[r2SCAN meta-GGA] InGaZnO4 in a low-density amorphous state at 4.75 g/cm³, 13 O atoms (those within 4 Å of the defect) at an O vacancy (charge 0; the missing O was bonded to 2 In, 1 Ga and 1 Zn; nearest metals Zn at 1.8 Å, Ga at 1.9 Å, In at 2.6 Å, In at 2.6 Å and Ga at 3.3 Å) (remark: not checked against measurements; a learned potential made the glass): average defect-induced change in the initial-state O 1s binding energy of the same atoms = 0.08 eV
[rev-vdW-DF2] Mo adatom on Si-terminated Mo3Si(110) (remark: this method missed its lab check): E_form relative to bulk Mo = 1.19 eV
[HSE06 on r2SCAN+rVV10 geometries] 4H-SrSnO3, under stress-free conditions (remark: not checked against measurements; the 4H hexagonal cell's phonons weren't tested): energy above the perovskite phase = 435.9 meV per formula unit
[r2SCAN meta-GGA] In-Zn-O in the amorphous phase (In:Zn at. ratio 2:1), In atom (bonded to 6 O; 3.51 Å from the defect) at interstitial H (charge +1; as a hydroxyl; nearest metals Zn at 2.7 Å, In at 2.7 Å, In at 2.9 Å, Zn at 3.0 Å and In at 3.2 Å) (remark: such values missed their lab check, which had only other elements; a learned potential made the glass): ¹¹⁵In quadrupolar coupling constant C_Q = 247 MHz, quadrupolar asymmetry = 0.22